Simulation summary

compound & symmetry & system & theory & remark & result \\
\hline
amorphous mixed oxide of indium, gallium and zinc in the atomic proportions 5:1:6 & - & In atom (bonded to 6 O; 3.03 Å from the defect) at an O vacancy holding one H (charge -1; as H on metal; the missing O was bonded to 2 In and 2 Zn; nearest metals Zn at 1.8 Å, In at 2.0 Å, Zn at 2.3 Å, In at 2.7 Å and In at 3.7 Å) & r²SCAN & such values missed their lab check, which had only other elements; a learned potential made the glass; it may ionize in a larger cell; metals trap two of the electrons, and in HSE06 such forms are almost never as stable as charge +1 & C_Q (e²qQ/h) of ¹¹⁵In 173 MHz; quadrupolar asymmetry parameter η$_{Q}$ 0.57 \\
TaF$_{5}$ adsorbed on the clean RuAl(110) surface & - & coverage 1.00 per nm², intact & r2SCAN+rVV10 & - & shortest Ta_ads–Al_surf bond distance 3.16 Å; shortest Ta_ads–Ru_surf bond distance 2.71 Å; shortest F_ads–Ru_surf bond distance 2.26 Å; shortest F_ads–Al_surf bond distance 1.84 Å; maximum adsorption-induced Ta–F bond length change 0.289 Å \\
otherwise clean silicon (001)-(2×1) surface & - & reaction Ge2H5* → GeH2* + GeH3* (decomposition of an adsorbed fragment; the group's GeH3 moves to a surface Si atom that is bonded to its site, and its Ge atom bonds to a surface Si atom that is bonded to its site) at neighbouring atoms of two dimers in one row (Si-Ge2H5 and Si-H), 2.36 nm² cell & transition-state theory on r2SCAN+rVV10 & this method missed its lab check on barriers; a state with two lone dangling bonds may have a lower, spin-polarized form & base-10 logarithm of the barrier-crossing rate constant in s⁻¹ at 400 °C 8.7; base-10 logarithm of the barrier-crossing rate constant in s⁻¹ at 600 °C 9.6; base-10 logarithm of the barrier-crossing rate constant in s⁻¹ at 800 °C 10.2; base-10 logarithm of the barrier-crossing rate constant in s⁻¹ at 1000 °C 10.6 \\
asymmetric Σ3 (55-1)/(117) tilt boundary about [1-10] in rock-salt-structured HfN & - & - & RPBE & not checked against measurements; the cut leaves faces that lie above the crystal's plain ones & separation energy 2.91 J/m2 \\
CH3NC(CH)O adsorbed on Ru(10-11) & - & - & RPBE//rev-vdW-DF2 & the same calculation in rev-vdW-DF2 missed its lab check & formation energy relative to CH$_{4}$(g), H$_{2}$O(g), NH$_{3}$(g) and H$_{2}$(g) 4.11 eV \\
amorphous mixed oxide of indium, gallium and zinc in the atomic proportions 2:2:1 & - & Zn atom (with a share of the trapped electrons; neighbours O at 1.98, 1.98 and 2.01 Å; nearest metal In at 2.62 Å; 5.42 Å from the defect) at interstitial H (charge -1; as a hydroxyl; nearest metals In at 2.6 Å, In at 2.8 Å, In at 2.9 Å, Ga at 3.0 Å and In at 3.1 Å) & r2SCAN ΔSCF & not checked against measurements; a learned potential made the glass; the structure isn't a minimum in HSE06; metals trap two of the electrons, and in HSE06 such forms are almost never as stable as charge +1; includes a lasting rearrangement of the glass; without the cell's charged background, about 0.2 eV higher per unit of positive charge & Zn 2p BE shift vs. mean Zn BE of the defect-free film -0.09 eV \\
a 6-atom Ru cluster on bare monoclinic ZrO2(-111) & - & lowest form found, unreacted with the surface & HSE06+D3(BJ)//r2SCAN+rVV10 & the same calculation in r2SCAN+rVV10 missed its lab check; the program warned about an electronic state & E$_{b}$/n relative to isolated gas-phase atoms (positive = bound) 3.67 eV; energy required to break up into separate 4- and 2-atom clusters on the surface 2.05 eV \\
cubic Au & Fm-3m, no. 225 & - & r2SCAN + spin-orbit coupling & not checked against measurements & square of the Drude plasma energy, (ħω_p)² 78.8 eV² \\
reaction SiCl* → Cl* + Si* on Sc/Si-terminated ScSi(010) (axes c < a < b) & - & - & harmonic transition-state theory on optB88-vdW//rev-vdW-DF2 & the same calculation in rev-vdW-DF2 missed its lab check on barriers; the program warned about an electronic state & base-10 logarithm of the per-site reverse rate constant in s⁻¹ at 300 °C and unit coverages 2.0 \\
polar orthorhombic (Pca21) ZrO$_{2}$ with Sc on 6.25% of the cation sites and Ta on 6.25% of the cation sites & - & stress-free, one quasi-random Zr28Sc2Ta2O64 cell, lowest unconstrained path found for polarization reversal in 32 formula units & r2SCAN+rVV10 & not checked against measurements & polarization switching barrier 41.6 meV per formula unit \\
gaseous CHFI2 & - & name: fluorodiiodomethane & ωB97M-V//ωB97X-D3(BJ) & - & I-centred 5p character of the orbital holding the additional electron in the structurally relaxed anion 64 %; C-centred 2p character of the orbital holding the additional electron in the structurally relaxed anion 20 %; C-centred 2s character of the orbital holding the additional electron in the structurally relaxed anion 10 %; RMS orbital radius of the additional electron in the relaxed negative ion 2.3 Å \\
paired Y_Hf and V_O at the 180° DW on (010) in o-HfO$_{2}$ (Pca2_1) & - & with the tetragonal pattern reversed and the polar layers in register, which is locally Pbca, charge +1, defect at (0, 0, 0) and (0.25, -0.25, -0.25) of the non-polar parent's cell, 3-fold O site, one defect per 53 Å² of wall & LDA on r2SCAN+rVV10 geometries & not checked against measurements; the defect partly reverses its neighbours; the defect changes its form as the wall passes; uncorrected for its images' field, which can attract the wall & magnitude of ΔE between the domains on either side of the wall 0.120 eV \\
Σ11 (332)[1-10] symmetric tilt grain boundary in bcc Ta & - & - & PBEsol + Landauer transport & the same calculation in r2SCAN missed its lab check & RA product 0.677 fΩ m²; mean electron reflectance 54.5 %; areal Landauer conductance 0.8038 ×10¹⁵ S/m² \\
the gas-phase dissociative electron attachment e⁻ + CrO2Cl(NH2) → CrOCl(NH2) + O⁻ & - & - & r2SCAN-D4//ωB97X-D3(BJ) & not checked against measurements; the double hybrid and the other functionals disagree & reaction threshold energy from thermochemistry at 0 K 3.68 eV \\
added Sn atom in a-Cu$_{50}$Ta$_{50}$ & - & relaxed from the largest voids, mean over sites & r²SCAN & not checked against measurements; a learned potential made the glass; other atoms move most in some hops & dissolution energy at the saddle point of the lowest-barrier hop, relative to bulk Sn 1.77 eV \\
tetragonal KRh$_{2}$As$_{2}$ & I4/mmm, no. 139 & r2SCAN structure & r²SCAN & - & G/A (ballistic) across (001) 0.100 ×10¹⁵ S/m²; G/A (ballistic) across (100) 0.374 ×10¹⁵ S/m²; G/A (ballistic) across (110) 0.362 ×10¹⁵ S/m²; G/A (ballistic) across (101) 0.360 ×10¹⁵ S/m²; G/A (ballistic) across (111) 0.356 ×10¹⁵ S/m² \\
orthorhombic V$_{3}$B$_{4}$ & Immm, no. 71 & - & r2SCAN + Boltzmann transport & this method missed its lab check & electron-phonon resistivity at 673 K along [100] 25.4 μΩ·cm; b-axis phonon-limited resistivity at 673 K 33.6 μΩ·cm; c-axis phonon-limited resistivity at 673 K 31.4 μΩ·cm; directionally averaged electron-phonon resistivity at 673 K 29.7 μΩ·cm \\
Al3Ti & I4/mmm & free-standing 0.23 nm thick (112) film, D022 structure, 1 atomic layer & RPBE on rescaled r2SCAN geometries & this method missed its lab check on elements' work functions & Φ 4.08 eV \\
orthorhombic Pd$_{9}$Si$_{2}$ & Pnma, no. 62 & - & rev-vdW-DF2 & - & closest Pd–Pd separation 2.734 Å; nearest Pd–Si separation 2.350 Å \\
wurtzite AlN & - & C-vacancy pair (C$_{N}$–V$_{N}$), in its lowest form at each charge & DD-r2SCAN & not checked against measurements & relaxation volume in charge state 0 2.8 Å³; strain derivative of the formation energy in charge state 0 under tensile biaxial strain in the (001) plane -95 meV/%; minimum ∂E$_{form}$/∂ε over orientations, uniaxial tension along [100] with lateral relaxation, charge state 0 -38 meV/%; strain derivative of the defect formation energy for uniaxial stress along [100] (tensile strain positive), charge state 0, maximum over defect orientations -24 meV/% \\
Al_Cu defect 2.5 Å below the Cu(110) surface & - & - & r2SCAN+rVV10 on rescaled rev-vdW-DF2 geometries & the same calculation in rev-vdW-DF2 missed its lab check on pure metals & formation energy of substitutional Al on the Cu site (referenced to the elemental solids) -0.74 eV; energy change on moving the impurity to this site from an equivalent site 3.7 Å below the surface -0.05 eV \\
gas-phase ion-pair formation e⁻ + SeEtCl → SeCl⁻ + C2H5⁺ + e⁻ & - & - & PBE0-D3(BJ)//ωB97X-D3(BJ) & not checked against measurements & reaction threshold energy from thermochemistry at 0 K 8.37 eV \\
silicon dangling bond back-bonded to one oxygen and two germanium atoms near the interface of HfO$_{2}$/SiO$_{2}$ on Si$_{0.75}$Ge$_{0.25}$(001) biaxially strained to match silicon & - & 0.4 Å into the Si0.75Ge0.25 from interface 4, the lower (001) face of Si0.75Ge0.25 against SiO2 & HSE & one site in one model; this method failed its lab check on Si and SiC & effective correlation energy U for defect charge q = 0 0.73 eV \\
bond scission in adsorbed C$_{2}$H$_{4}$ to give 2 CH$_{2}$* on Ir(111) & - & - & RPBE//rev-vdW-DF2 & not checked against measurements & ΔE of reaction with adsorbates at infinite separation 0.42 eV \\